| formula | system | theory | remark | segregation energy per Ca atom from the film center, negative if favored [eV per Ca] |
|---|---|---|---|---|
| substrate-free TiO$_2$ film (tetragonal rutile, P42/mnm) with (110) orientation and 6 layers of cations | 2×1 cell, bare, doped with 1 Ca for Ti and 1 O vacancy per 38 Å² cell, dopants in the second cation layer | r2SCAN+rVV10 | this method missed its lab check; includes a move of the O vacancy to the surface | 0.093 |